1. m-HfO₂, As-for-O substitution, O sublattice position coordinated by 3 Hf atoms, mean separation 2.08 Å, total spin magnetization 0 μB (charge state +5), 1 μB (charge state +4), metastable state of the +4 defect: HSE06 + one-dimensional multiphonon theory (remark: it has rearranged away from the named sites; one charge is never the lowest (negative U); the host also self-traps holes; the repulsion is overstated; such values missed their lab check badly, and real capture can be far faster) hole capture cross-section σp at room temperature via direct multiphonon emission, defect charge q = +4 before capture 8.7e-24 cm², hole capture cross-section σp at 450 K via direct multiphonon emission, defect charge q = +4 before capture 2.2e-22 cm², hole capture coefficient Cp at room temperature by direct multiphonon capture, initial charge state +4 5.7e-17 cm³/s, apparent activation energy Eσ for hole capture at charge +4, from the cross-section near 300 K 0.22 eV
2. monoclinic Ga₂O₃, H interstitial defect next to a missing O atom, O sublattice position coordinated by 3 Ga atoms, mean separation 1.91 Å, total spin magnetization 1 μB (charge state +2), 0 μB (charge state +1), metastable state of the +2 defect: HISS + one-dimensional multiphonon theory with HSE06 coupling (remark: one charge is never the lowest (negative U); the pair isn't bound at some charges; the host also self-traps holes; the repulsion is overstated; such values missed their lab check badly, and real capture can be far faster) hole capture cross-section σp at room temperature via direct multiphonon emission, defect charge q = +1 before capture 1.4e-21 cm²
3. bixbyite In2O3 [Ia-3], vacancy of In, on the In site with 6 O neighbours at a mean 2.19 Å, net spin 3 μB at charge +2 and 2 μB at charge +1: DD-r²SCAN + one-dimensional multiphonon theory with HSE06 coupling (remark: the same atoms are lower as another defect; the spin is unsure; from an extrapolated curve; other routes probably dominate; such values missed their lab check badly, and real capture can be far faster) direct MPE electron capture cross section at room temperature (initial charge +2) 2.3e-18 cm²
4. 4H-SiC [P6₃mc], Be-for-C substitution, quasi-cubic C site, spin moment 0 μB in charge state +4 and 1 μB in charge state +3: HSE06 + one-dimensional multiphonon theory (remark: it has rearranged away from the named sites; an unsure charge correction; the repulsion is overstated; such values missed their lab check badly, and real capture can be far faster) hole capture cross-section σp at room temperature via direct multiphonon emission, defect charge q = +3 before capture 1.4e-21 cm², hole capture cross-section σp at 150 K via direct multiphonon emission, defect charge q = +3 before capture 1.5e-23 cm², hole capture cross-section σp at 450 K via direct multiphonon emission, defect charge q = +3 before capture 1.2e-20 cm², hole capture coefficient Cp at room temperature by direct multiphonon capture, initial charge state +3 1.3e-14 cm³/s, apparent activation energy Eσ for hole capture at charge +3, from the cross-section near 300 K 0.15 eV
5. InGaZnO₄ [P2/m], Re-for-Ga substitution, ordered cation arrangement, net magnetization 2 μB (q = +2), 3 μB (q = +1): r²SCAN + one-dimensional multiphonon theory with HSE06 coupling (remark: one charge would lose its carrier to a band; from an extrapolated curve; such values missed their lab check badly, and real capture can be far faster) hole capture cross-section σp at room temperature via direct multiphonon emission, defect charge q = +1 before capture 9.8e-21 cm²
6. c-Si, Zr interstitial defect, total magnetization (μB): 2 for q = +2, 3 for q = +1: r²SCAN + one-dimensional multiphonon theory with HSE06 coupling (remark: the spin is unsure; other routes probably dominate; such values missed their lab check badly, and real capture can be far faster) hole capture cross-section σp at room temperature via direct multiphonon emission, defect charge q = +1 before capture 6.1e-18 cm²
7. wurtzite GaN [P63mc], Sc on Ga's site next to a vacancy of Ga, net spin 3 μB at charge 0 and 2 μB at charge -1: HSE06 + one-dimensional multiphonon theory (remark: the spin is unsure; from an extrapolated curve; other routes probably dominate; such values missed their lab check badly, and real capture can be far faster) hole capture cross-section σp at room temperature via direct multiphonon emission, defect charge q = -1 before capture 4.9e-18 cm², hole capture cross-section σp at 150 K via direct multiphonon emission, defect charge q = -1 before capture 5.2e-18 cm², hole capture cross-section σp at 450 K via direct multiphonon emission, defect charge q = -1 before capture 7.5e-18 cm², hole capture coefficient Cp at room temperature by direct multiphonon capture, initial charge state -1 5e-11 cm³/s, apparent activation energy Eσ for hole capture at charge -1, from the cross-section near 300 K 0.01 eV
8. baddeleyite (ZrO₂), Re-for-Zr substitution, spin magnetic moments of 2 and 1 μB in charge states -1 and -2, respectively, metastable in charge state -1: DD-r²SCAN + one-dimensional multiphonon theory with HSE06 coupling (remark: one charge is never the lowest (negative U); the spin is unsure; such values missed their lab check badly, and real capture can be far faster) direct MPE electron capture cross section at room temperature (initial charge -1) 5.8e-16 cm²
9. zinc-blende SiGe, Ni-for-Si substitution, atomically ordered alloy, net magnetization 1 μB/cell (q = -1), 2 μB/cell (q = -2): r²SCAN + one-dimensional multiphonon theory with HSE06 coupling (remark: the spin is unsure; the carrier changes its orbital on the way; other routes probably dominate; such values missed their lab check badly, and real capture can be far faster) direct MPE electron capture cross section at room temperature (initial charge -1) 5.8e-17 cm²
10. wurtzite ZnO, N interstitial defect, spin magnetic moments of 1 and 2 μB in charge states +2 and +1, respectively, metastable in charge state +2: HISS + one-dimensional multiphonon theory with HSE06 coupling (remark: one charge is never the lowest (negative U); from an extrapolated curve; other routes probably dominate; such values missed their lab check badly, and real capture can be far faster) direct MPE electron capture cross section at room temperature (initial charge +2) 4.7e-20 cm²
11. hexagonal La2O3 [P-3m1], Zr on La's site, net spin 0 μB at charge +1 and 1 μB at charge 0, in a metastable form at charge +1: DD-r²SCAN + one-dimensional multiphonon theory with HSE06 coupling (remark: from an extrapolated curve; near or past the s-wave limit, so it only shows fast capture; such values missed their lab check badly, and real capture can be far faster) direct MPE electron capture cross section at room temperature (initial charge +1) 1.6e-13 cm²
12. beta-Si3N4 [P63/m], S on N's site, on the N site with 3 Si neighbours at a mean 1.73 Å, net spin 0 μB at charge +1 and 1 μB at charge 0: HSE06 + one-dimensional multiphonon theory (remark: one charge is never the lowest (negative U); one vibration describes it poorly; such values missed their lab check badly, and real capture can be far faster) hole capture cross-section σp at room temperature via direct multiphonon emission, defect charge q = 0 before capture 3.9e-21 cm², hole capture cross-section σp at 150 K via direct multiphonon emission, defect charge q = 0 before capture 1.3e-21 cm², hole capture cross-section σp at 450 K via direct multiphonon emission, defect charge q = 0 before capture 1.3e-20 cm², hole capture coefficient Cp at room temperature by direct multiphonon capture, initial charge state 0 4.5e-14 cm³/s, apparent activation energy Eσ for hole capture at charge 0, from the cross-section near 300 K 0.06 eV
13. alpha-quartz SiO2 [P3221], vanadium (V, which isn't a vacancy) on Si's site, net spin 1 μB at charge 0 and 2 μB at charge -1: r²SCAN + one-dimensional multiphonon theory with HSE06 coupling (remark: such values missed their lab check badly, and real capture can be far faster) direct MPE electron capture cross section at room temperature (initial charge 0) 1.9e-17 cm²
14. wurtzite AlN [P6₃mc], N-on-Al antisite defect, spin magnetic moments of 2 and 1 μB in charge states -2 and -3, respectively, metastable in charge state -3: HSE06 + one-dimensional multiphonon theory (remark: such values missed their lab check badly, and real capture can be far faster) direct MPE electron capture cross section at room temperature (initial charge -2) 1.4e-18 cm², direct MPE electron capture cross section at 150 K (initial charge -2) 1e-19 cm², direct MPE electron capture cross section at 450 K (initial charge -2) 4.3e-18 cm², nonradiative electron capture coefficient at room temperature, direct multiphonon emission, for a center initially in charge state -2 3e-11 cm³/s, activation energy of the electron capture cross-section near 300 K, charge state -2 0.08 eV